the (001) TlZnGaS4 surface [No. 82] was studied in r2SCAN+rVV10, where its depth of the valence band maximum below the vacuum level in semilocal DFT equals 5.28 eV and its electron affinity at the semilocal level equals 3.78 eV.

Within DFT (r2SCAN), the (10-12) Mg3Au surface [No. 194] is found to have a work function of 3.75 eV.

AlAs grown cation-first on GaAs that is strained by +0% was studied in VASP (LAK) (remark: positive if it keeps its carrier in the second material), where its valence band edge offset equals 0.577 eV and its conduction-band offset ΔEc equals 0.106 eV.

LiGeBO4 [No. 82] was studied in hybrid DFT (HSE06), where its theoretical lowest direct bandgap equals 7.08 eV.